First-principles data

With PET-OMat-S (machine-learned potential), we obtain for TaNi₅ [P-1, triclinic] a cell volume per atom of 11.8 Å^3/atom.
Calculations on the neutral Mg vacancy (site 2 of 2) in Mg₂Sc₃GaO₈ [Cm, monoclinic] (28-atom cell, chemical potentials of the pure elements) with DFT (r2SCAN) yield a formation energy of 9.42 eV.
Calculations on a Ba-on-K substitution in Cs₂KRhF₆ [Fm-3m, cubic] (site fraction 1/4) with PET-OMat-S (machine-learned potential) yield a substitution energy E_sub of -1.69 eV.
With DFT (LDA), we obtain for the (010) surface plane of CsPbAs [R3m, rhombohedral] (6.5 Å thick film) an electron affinity (EA) of 2.62 eV.